Computed values

Task: estimate the DD-RSH-CAM result for interstitial Li (Li_i) in wurtzite gallium(III) nitride.
Answer: distance from the Li atom to its nearest neighbour, N (charge +1) 1.94 Å

Task: estimate the r2SCAN result for Li on Si's site in β-Si3N4 [P63/m].
Answer: distance from the Li atom to its nearest neighbour, N (charge +3) 2.11 Å, displacement of the Li atom from the lattice site (charge +3) 2.57 Å, distance from the Li atom to its nearest neighbour, N (charge 0) 1.87 Å, displacement of the Li atom from the lattice site (charge 0) 0.02 Å, distance from the Li atom to its nearest neighbour, N (charge -1) 1.86 Å and displacement of the Li atom from the lattice site (charge -1) 0.04 Å

Task: estimate the DD-RSH-CAM result for Li on Al's site in wurtzite AlN [P63mc].
Answer: distance from the Li atom to its nearest neighbour, N (charge +4) 1.88 Å, displacement of the Li atom from the lattice site (charge +4) 1.40 Å, distance from the Li atom to its nearest neighbour, N (charge 0) 1.89 Å, displacement of the Li atom from the lattice site (charge 0) 0.24 Å, distance from the Li atom to its nearest neighbour, N (charge -1) 1.96 Å and displacement of the Li atom from the lattice site (charge -1) 0.20 Å